DFT results

r2SCAN on r2SCAN+rVV10 geometries gives 180° domain wall on (110) in ferroelectric orthorhombic Pca2_1 Hf0.5Zr0.5O2 with Si substituted for Hf at the wall (with the tetragonal pattern reversed and the polar layers in register, cations ordered in planes that alternate along c, charge 0, defect at (0, 0, 0) of the non-polar parent's cell, one defect per 74 Å² of wall) (remark: not checked against measurements) a magnitude of the defect energy difference between the two domains of 0.000 eV.

optB86b-vdW on r2SCAN geometries gives Al migration by the vacancy mechanism in CuAl2 [I4/mcm] (self-diffusion) (remark: not checked against measurements; activation energies built on it missed their lab check) an in-plane migration barrier, (110) plane of 0.51 eV and an upper limit on the migration energy for diffusion in all three dimensions of 0.91 eV.

r2SCAN-D4//ωB97X-D3(BJ) predicts that the gas-phase dissociative ionization e⁻ + WCl5(NH2) → WCl4(NH2)⁺ + Cl + 2 e⁻ (remark: not checked against measurements) has a 0 K thermochemical threshold energy of 10.28 eV.

HSE06 ΔSCF predicts that a Si atom (bonded to 1 F at 1.61 Å and 3 Si at 2.33 to 2.35 Å; bonded to the added F; 1.0 Å into the Si from the interface) at a Si dangling bond (backed by three Si, a model of the Pb1 centre) with added F (charge 0; 0.2 Å into the Si from the interface) in a stack of SiO2 on Si(001) (model 3) (remark: atoms' shifts narrowly missed their lab check; one small model of the interface; the frozen core made Si's shifts 12% too large in test molecules) has a Si 2p XPS chemical shift from the mean binding energy inside the defect-free silicon of 1.07 eV.